Relaxed structures from a DFT study of interstitial Mg at the perfect screw dislocation in Si (Fd-3m)

They can include metastable forms and reference structures, such as a clean host or a free molecule. Learned potentials proposed many of the starting structures, and made any amorphous part.

The defect in the dipole's cell (MgSi576, charge +2), relaxed in r2SCAN:
577
Lattice="20.3435 -18.8596 1.9249 19.8426 18.8596 -1.9245 0 0 15.3992" pbc="T T T"
Si 28.895 9.823 -0.962
Si 13.294 8.963 -0.661
Si 26.661 9.087 -0.743
Si 24.426 5.981 -0.575
Si 13.285 6.607 -0.615
Si 24.416 13.012 -0.576
Si 17.766 5.882 -0.464
Si 19.982 6.692 -0.465
Si 19.977 9.047 -0.492
Si 15.512 9.773 -0.534
Si 22.198 9.85 -0.543
Si 15.513 12.131 -0.488
Si 22.194 12.208 -0.481
Si 17.73 12.938 -0.427
Si 17.786 3.529 -0.34
Si 17.713 15.293 -0.295
Si 19.921 16.109 -0.284
Si 39.06 0.391 0.02
Si 19.853 18.46 -0.038
Si 5.598 0.441 0.08
Si 28.747 0.547 0.227
Si 13.501 -2.811 0.344
Si 26.516 -2.523 0.441
Si 5.49 2.784 0.357
Si 34.529 3.478 0.39
Si 32.308 2.66 0.508
Si 11.317 -3.699 0.636
Si 7.721 3.505 0.609
Si 11.309 -6.017 0.712
Si 7.718 5.878 0.708
Si 30.026 6.685 0.837
Si 30.028 9.042 0.915
Si 29.129 -8.985 0.999
Si 9.057 -6.679 1.04
Si 29.124 -6.586 1.008
Si 9.947 8.99 1.002
Si 9.938 6.632 1.061
Si 27.76 3.711 1.213
Si 27.774 6.027 1.152
Si 12.175 9.753 1.225
Si 25.549 9.856 1.233
Si 31.365 -5.896 1.267
Si 12.204 2.676 1.349
Si 25.548 12.22 1.3
Si 31.286 -3.532 1.404
Si 6.765 -2.663 1.377
Si 25.528 2.938 1.437
Si 14.413 5.844 1.354
Si 16.634 6.649 1.439
Si 23.321 6.725 1.383
Si 16.632 9.005 1.404
Si 23.32 9.08 1.367
Si 18.851 9.811 1.436
Si 14.4 12.916 1.431
Si 4.548 -3.485 1.502
Si 14.424 3.487 1.487
Si 21.102 5.921 1.467
Si 18.845 12.166 1.489
Si 21.062 12.972 1.469
Si 33.538 -2.79 1.61
Si 10.283 -0.548 1.598
Si 18.907 2.748 1.617
Si 21.115 3.566 1.578
Si 21.033 15.325 1.612
Si 25.381 0.626 1.666
Si 33.462 -0.443 1.843
Si 23.271 -0.328 1.817
Si 16.768 -0.425 1.936
Si 2.199 0.417 1.908
Si 12.403 0.353 1.875
Si 18.969 0.398 1.869
Si 35.695 0.367 1.93
Si 23.275 -2.688 2.046
Si 6.677 -0.339 2.027
Si 21.129 -3.545 2.118
Si 19.16 -16.117 2.184
Si 21.372 -15.303 2.202
Si 16.817 -2.778 2.159
Si 21.353 -12.948 2.33
Si 19.071 -6.705 2.323
Si 21.284 -5.893 2.324
Si 14.61 -3.586 2.278
Si 35.657 2.712 2.268
Si 4.364 3.569 2.284
Si 16.885 -12.217 2.37
Si 23.573 -12.147 2.407
Si 16.872 -9.861 2.418
Si 23.574 -9.787 2.436
Si 19.093 -9.059 2.373
Si 14.631 -5.94 2.411
Si 14.662 -13.019 2.46
Si 25.816 -6.624 2.528
Si 10.153 -2.771 2.505
Si 31.167 3.491 2.547
Si 12.419 -9.082 2.617
Si 25.799 -8.987 2.584
Si 12.417 -6.736 2.625
Si 28.829 0.555 2.747
Si 8.815 2.868 2.657
Si 31.16 5.856 2.687
Si 26.589 -2.529 2.877
Si 8.711 0.562 2.931
Si 28.898 9.836 2.895
Si 7.937 -5.863 3.033
Si 28.053 -5.924 3.013
Si 28.92 2.864 3.043
Si 11.068 5.84 3.06
Si 26.67 6.728 3.14
Si 26.667 9.085 3.137
Si 32.532 -6.756 3.17
Si 7.946 -3.495 3.153
Si 11.064 3.477 3.185
Si 13.29 6.629 3.242
Si 13.291 8.989 3.196
Si 24.439 5.969 3.313
Si 15.513 9.782 3.318
Si 22.192 9.847 3.309
Si 24.411 13.003 3.265
Si 26.683 -0.209 3.415
Si 24.44 3.618 3.403
Si 17.756 5.877 3.385
Si 19.974 6.686 3.386
Si 19.972 9.042 3.358
Si 15.514 12.137 3.365
Si 22.189 12.203 3.368
Si 17.729 12.946 3.426
Si 34.743 -3.587 3.484
Si 30.408 -2.8 3.503
Si 3.397 -2.717 3.484
Si 15.559 2.702 3.467
Si 22.235 2.796 3.524
Si 17.773 3.521 3.508
Si 36.948 -2.776 3.568
Si 17.706 15.302 3.562
Si 19.914 16.114 3.573
Si 3.241 -0.377 3.823
Si 20.08 -0.388 3.822
Si 36.88 -0.423 3.798
Si 15.596 0.361 3.814
Si 22.265 0.444 3.759
Si 39.087 0.391 3.842
Si 19.835 18.463 3.837
Si 28.299 -3.717 3.927
Si 24.554 -3.513 3.873
Si 13.373 -0.457 3.924
Si 5.407 0.434 3.899
Si 32.495 0.368 3.891
Si 22.497 -16.094 4.1
Si 18.034 -15.339 4.14
Si 17.921 -3.568 4.108
Si 20.122 -2.741 4.054
Si 17.966 -5.922 4.243
Si 13.485 -2.8 4.197
Si 30.374 -0.534 4.192
Si 5.475 2.792 4.21
Si 18.012 -12.983 4.274
Si 24.691 -12.939 4.334
Si 20.234 -12.177 4.264
Si 20.224 -9.819 4.299
Si 22.449 -9.018 4.341
Si 15.75 -6.724 4.324
Si 22.427 -6.656 4.278
Si 34.529 3.499 4.254
Si 13.547 -12.235 4.431
Si 15.76 -9.08 4.36
Si 24.656 -5.85 4.367
Si 32.306 2.695 4.392
Si 26.914 -12.166 4.512
Si 13.542 -9.882 4.496
Si 26.928 -9.814 4.53
Si 11.267 -5.896 4.55
Si 11.255 -3.523 4.452
Si 7.659 3.679 4.499
Si 7.678 5.996 4.58
Si 30.033 6.659 4.679
Si 29.189 -9.182 4.847
Si 30.025 9.022 4.759
Si 29.233 -6.867 4.857
Si 9.053 -6.661 4.9
Si 9.94 6.614 4.937
Si 9.969 8.955 4.905
Si 27.816 5.894 5.013
Si 31.456 -6.056 5.11
Si 27.852 3.515 5.093
Si 12.187 9.746 5.116
Si 25.533 9.879 5.082
Si 6.771 -2.695 5.197
Si 12.211 2.649 5.229
Si 14.412 5.832 5.204
Si 23.312 6.727 5.242
Si 23.313 9.082 5.221
Si 25.533 12.232 5.154
Si 31.627 -3.735 5.253
Si 4.551 -3.5 5.34
Si 25.617 2.816 5.298
Si 14.429 3.471 5.341
Si 21.095 5.921 5.317
Si 16.632 6.646 5.291
Si 16.631 9.004 5.255
Si 18.851 9.813 5.286
Si 18.849 12.169 5.34
Si 14.416 12.906 5.302
Si 21.067 12.979 5.319
Si 21.109 3.566 5.43
Si 33.745 -2.802 5.468
Mg 26.306 -2.223 5.537
Si 25.684 0.447 5.54
Si 8.688 0.53 5.451
Si 18.898 2.749 5.464
Si 21.041 15.335 5.462
Si 6.57 -0.372 5.733
Si 16.767 -0.429 5.739
Si 23.447 -0.359 5.677
Si 33.682 -0.439 5.718
Si 18.954 0.397 5.697
Si 2.199 0.417 5.808
Si 35.844 0.377 5.784
Si 23.549 -2.715 5.93
Si 12.294 0.324 5.871
Si 19.17 -16.119 6.026
Si 21.382 -15.312 6.046
Si 21.301 -3.551 5.971
Si 16.809 -2.778 6.008
Si 14.603 -3.591 6.126
Si 35.687 2.716 6.111
Si 4.36 3.571 6.14
Si 21.359 -12.956 6.177
Si 16.893 -12.205 6.223
Si 19.107 -9.048 6.225
Si 19.087 -6.692 6.177
Si 21.314 -5.898 6.182
Si 14.67 -13.005 6.322
Si 23.579 -12.159 6.255
Si 16.883 -9.848 6.27
Si 23.57 -9.802 6.282
Si 14.63 -5.945 6.253
Si 12.412 -9.084 6.44
Si 25.799 -9.03 6.42
Si 12.408 -6.728 6.427
Si 25.804 -6.664 6.358
Si 8.823 2.75 6.367
Si 31.142 3.49 6.432
Si 28.334 -3.793 6.461
Si 10.157 -2.882 6.497
Si 31.146 5.86 6.549
Si 28.081 -6.092 6.708
Si 30.391 -0.6 6.705
Si 28.894 9.818 6.737
Si 10.262 -0.578 6.778
Si 7.919 -5.858 6.892
Si 11.054 5.822 6.925
Si 26.662 6.726 6.938
Si 7.913 -3.494 7.032
Si 11.032 3.461 7.021
Si 26.66 9.077 6.956
Si 32.549 -6.763 7.082
Si 30.436 -2.908 7.061
Si 28.934 2.762 7.055
Si 24.45 5.919 7.132
Si 13.287 6.598 7.095
Si 13.302 8.951 7.056
Si 24.413 13.015 7.126
Si 24.463 3.551 7.24
Si 17.761 5.885 7.238
Si 19.978 6.694 7.237
Si 19.974 9.05 7.211
Si 15.516 9.769 7.176
Si 22.193 9.858 7.161
Si 15.522 12.126 7.228
Si 22.189 12.214 7.222
Si 3.415 -2.716 7.328
Si 15.573 2.712 7.324
Si 17.735 12.939 7.282
Si 34.789 -3.601 7.391
Si 22.242 2.769 7.353
Si 17.782 3.532 7.361
Si 17.727 15.293 7.434
Si 19.929 16.113 7.431
Si 36.974 -2.776 7.459
Si 20.074 -0.399 7.637
Si 26.712 -0.382 7.648
Si 32.42 0.328 7.595
Si 22.281 0.414 7.577
Si 3.372 -0.374 7.683
Si 13.561 -0.449 7.74
Si 36.883 -0.425 7.701
Si 15.724 0.37 7.652
Si 39.07 0.395 7.718
Si 19.854 18.464 7.666
Si 5.596 0.442 7.781
Si 17.96 -3.564 7.929
Si 20.186 -2.748 7.882
Si 22.491 -16.09 7.961
Si 18.053 -15.328 7.986
Si 24.688 -3.523 7.979
Si 13.489 -2.808 8.045
Si 28.815 0.54 7.982
Si 18.022 -12.976 8.122
Si 20.241 -12.175 8.109
Si 20.23 -9.82 8.149
Si 22.442 -6.665 8.134
Si 17.967 -5.918 8.091
Si 5.487 2.786 8.059
Si 34.538 3.479 8.093
Si 24.693 -12.933 8.195
Si 15.758 -9.077 8.209
Si 22.453 -9.022 8.191
Si 15.747 -6.721 8.174
Si 24.671 -5.877 8.227
Si 26.955 -2.762 8.162
Si 32.318 2.656 8.216
Si 13.536 -12.222 8.285
Si 13.529 -9.858 8.344
Si 11.309 -3.701 8.336
Si 7.719 3.506 8.311
Si 26.908 -12.137 8.411
Si 26.916 -9.787 8.41
Si 11.306 -6.019 8.413
Si 7.715 5.881 8.415
Si 30.023 6.676 8.538
Si 30.026 9.034 8.614
Si 29.17 -9.115 8.697
Si 29.203 -6.772 8.694
Si 9.056 -6.684 8.739
Si 9.933 6.629 8.791
Si 9.942 8.987 8.75
Si 27.763 3.687 8.917
Si 27.77 6.008 8.851
Si 12.174 9.746 8.938
Si 25.549 9.853 8.928
Si 31.402 -5.938 8.96
Si 25.547 12.217 8.997
Si 31.436 -3.565 9.103
Si 6.759 -2.661 9.078
Si 12.202 2.677 9.06
Si 14.414 5.843 9.062
Si 16.633 6.65 9.144
Si 23.326 6.709 9.067
Si 16.632 9.005 9.114
Si 23.322 9.068 9.055
Si 18.85 9.814 9.14
Si 14.394 12.911 9.143
Si 4.542 -3.482 9.204
Si 25.582 2.78 9.17
Si 14.422 3.487 9.19
Si 21.106 5.91 9.158
Si 18.844 12.168 9.199
Si 21.059 12.979 9.173
Si 33.642 -2.802 9.302
Si 10.28 -0.548 9.296
Si 18.91 2.742 9.308
Si 21.122 3.553 9.268
Si 21.034 15.33 9.326
Si 33.493 -0.455 9.544
Si 25.488 0.41 9.472
Si 16.77 -0.429 9.627
Si 23.32 -0.381 9.554
Si 2.201 0.421 9.611
Si 12.399 0.354 9.58
Si 18.974 0.391 9.559
Si 35.714 0.368 9.629
Si 6.675 -0.337 9.728
Si 21.292 -3.545 9.843
Si 16.826 -2.782 9.838
Si 23.509 -2.718 9.845
Si 19.165 -16.114 9.883
Si 21.376 -15.302 9.902
Si 21.354 -12.948 10.03
Si 19.09 -6.699 10.023
Si 21.31 -5.895 10.029
Si 14.614 -3.589 9.962
Si 35.664 2.711 9.97
Si 4.365 3.577 9.986
Si 16.89 -12.215 10.07
Si 23.572 -12.148 10.107
Si 16.88 -9.857 10.117
Si 23.57 -9.79 10.138
Si 19.103 -9.055 10.073
Si 14.631 -5.942 10.108
Si 14.666 -13.018 10.161
Si 25.795 -6.631 10.221
Si 10.145 -2.772 10.203
Si 12.418 -9.086 10.316
Si 25.789 -8.987 10.284
Si 12.417 -6.739 10.323
Si 28.092 -3.53 10.347
Si 31.161 3.488 10.254
Si 8.815 2.868 10.358
Si 31.158 5.854 10.389
Si 28.035 -5.894 10.489
Si 28.8 0.564 10.506
Si 8.71 0.562 10.63
Si 28.896 9.833 10.592
Si 7.936 -5.865 10.731
Si 28.91 2.874 10.765
Si 11.061 5.849 10.781
Si 26.665 6.724 10.834
Si 26.665 9.08 10.832
Si 32.529 -6.764 10.885
Si 7.942 -3.496 10.851
Si 11.06 3.481 10.899
Si 13.284 8.993 10.909
Si 30.279 -2.785 11.003
Si 24.44 5.945 10.986
Si 13.288 6.632 10.95
Si 15.508 9.783 11.026
Si 22.195 9.847 10.997
Si 24.413 13.002 10.962
Si 24.444 3.592 11.078
Si 17.759 5.873 11.081
Si 19.977 6.683 11.076
Si 19.976 9.039 11.053
Si 15.502 12.14 11.078
Si 22.192 12.202 11.062
Si 17.719 12.947 11.134
Si 34.727 -3.594 11.226
Si 3.399 -2.713 11.192
Si 15.56 2.698 11.163
Si 22.234 2.783 11.21
Si 17.774 3.517 11.199
Si 36.935 -2.78 11.295
Si 17.69 15.303 11.283
Si 19.903 16.114 11.285
Si 26.754 -0.34 11.36
Si 3.242 -0.373 11.526
Si 20.076 -0.397 11.508
Si 36.879 -0.426 11.507
Si 15.594 0.356 11.505
Si 22.259 0.433 11.457
Si 39.086 0.39 11.547
Si 19.832 18.464 11.543
Si 13.372 -0.463 11.619
Si 5.407 0.439 11.6
Si 32.503 0.361 11.579
Si 20.126 -2.75 11.716
Si 22.499 -16.089 11.802
Si 18.039 -15.339 11.841
Si 17.925 -3.572 11.774
Si 30.383 -0.549 11.849
Si 17.97 -5.924 11.938
Si 24.629 -3.49 11.855
Si 13.482 -2.805 11.883
Si 5.476 2.798 11.911
Si 18.013 -12.983 11.975
Si 24.692 -12.929 12.036
Si 20.234 -12.178 11.964
Si 20.223 -9.821 12.002
Si 22.446 -9.018 12.046
Si 15.753 -6.726 12.02
Si 22.436 -6.659 11.986
Si 34.525 3.493 11.953
Si 13.545 -12.237 12.131
Si 15.76 -9.082 12.057
Si 24.657 -5.848 12.089
Si 11.252 -3.525 12.144
Si 26.837 -2.65 12.079
Si 32.302 2.688 12.09
Si 26.914 -12.148 12.215
Si 13.541 -9.885 12.195
Si 26.914 -9.792 12.234
Si 11.265 -5.898 12.247
Si 7.661 3.687 12.198
Si 7.675 6.007 12.277
Si 30.025 6.662 12.378
Si 29.136 -9.035 12.526
Si 29.144 -6.667 12.511
Si 30.022 9.024 12.457
Si 9.051 -6.664 12.597
Si 9.918 6.687 12.629
Si 9.921 9.06 12.591
Si 27.807 5.902 12.713
Si 31.403 -6.023 12.787
Si 27.805 3.53 12.797
Si 12.161 9.78 12.81
Si 25.535 9.879 12.777
Si 31.389 -3.707 12.906
Si 6.776 -2.694 12.897
Si 12.216 2.64 12.928
Si 14.416 5.829 12.904
Si 23.308 6.734 12.912
Si 23.313 9.085 12.905
Si 25.535 12.231 12.851
Si 4.557 -3.501 13.041
Si 25.558 2.842 13.007
Si 14.433 3.467 13.04
Si 21.095 5.923 13.007
Si 16.636 6.641 12.989
Si 16.635 9 12.954
Si 18.855 9.809 12.983
Si 18.851 12.165 13.037
Si 14.377 12.922 13
Si 21.069 12.975 13.016
Si 33.58 -2.806 13.145
Si 8.691 0.531 13.149
Si 21.101 3.57 13.112
Si 25.619 0.511 13.242
Si 18.894 2.748 13.153
Si 21.048 15.331 13.159
Si 6.572 -0.371 13.432
Si 16.758 -0.432 13.429
Si 33.658 -0.446 13.421
Si 23.412 -0.348 13.38
Si 18.94 0.397 13.38
Si 2.198 0.418 13.511
Si 35.826 0.367 13.487
Si 23.384 -2.7 13.643
Si 12.299 0.317 13.571
Si 19.169 -16.12 13.729
Si 21.381 -15.311 13.749
Si 21.203 -3.537 13.673
Si 16.795 -2.782 13.676
Si 14.595 -3.596 13.808
Si 35.678 2.708 13.811
Si 4.362 3.576 13.841
Si 21.358 -12.956 13.879
Si 16.887 -12.21 13.923
Si 19.099 -9.052 13.925
Si 19.084 -6.698 13.877
Si 14.628 -5.948 13.948
Si 21.301 -5.887 13.88
Si 14.665 -13.01 14.021
Si 23.577 -12.154 13.958
Si 16.877 -9.854 13.97
Si 23.566 -9.797 13.988
Si 12.41 -9.085 14.137
Si 25.791 -9.012 14.132
Si 12.406 -6.729 14.124
Si 25.781 -6.649 14.066
Si 8.825 2.751 14.061
Si 31.126 3.492 14.127
Si 10.164 -2.882 14.196
Si 31.139 5.861 14.245
Si 27.957 -3.471 14.251
Si 27.986 -5.84 14.37
Si 30.355 -0.574 14.368
Si 10.265 -0.578 14.477
Si 7.92 -5.859 14.59
Si 11.051 5.835 14.596
Si 26.657 6.74 14.639
Si 7.918 -3.494 14.731
Si 30.213 -2.865 14.744
Si 28.91 2.777 14.742
Si 11.033 3.469 14.705
Si 32.5 -6.725 14.773
Si 24.412 3.644 14.91
Si 3.42 -2.718 15.026
Si 15.578 2.708 15.024
Si 22.215 2.801 15.05
Si 34.678 -3.584 15.075
Si 36.9 -2.776 15.153
Si 22.227 0.45 15.246
Si 20.034 -0.388 15.332
Si 26.573 -0.235 15.278
Si 32.385 0.332 15.287
Si 13.567 -0.454 15.44
Si 3.374 -0.375 15.382
Si 36.867 -0.426 15.403
Si 15.728 0.367 15.352
Si 17.885 -3.566 15.624
Si 24.427 -3.509 15.61
Si 20.071 -2.741 15.555
Si 22.492 -16.088 15.663
Si 18.045 -15.335 15.686
Si 18.016 -12.982 15.822
Si 20.235 -12.179 15.81
Si 20.222 -9.824 15.85
Si 22.429 -6.665 15.837
Si 17.954 -5.92 15.786
Si 24.695 -12.927 15.895
Si 15.751 -9.081 15.908
Si 22.442 -9.021 15.895
Si 15.738 -6.725 15.872
Si 24.649 -5.85 15.934
Si 13.53 -12.224 15.983
Si 13.524 -9.861 16.043
Si 26.911 -12.128 16.112
Si 26.917 -9.775 16.106
